[rev-vdW-DF2] HCOO adsorbed on Ru(10-15) precovered with 1.2 dmbd per nm², 1.69 nm² cell, dmbd: 2,3-dimethylbutadiene: shortest bond from adsorbate O to surface Ru = 2.08 Å, O-C bond length within the adsorbate = 1.27 Å, C-H bond length within the adsorbate = 1.11 Å